compound  space group  system  theory  surface formation energy [J/m2]
Al8La3C8  P-3m1, #164  (02-21) slab  DFT (r2SCAN)  1.24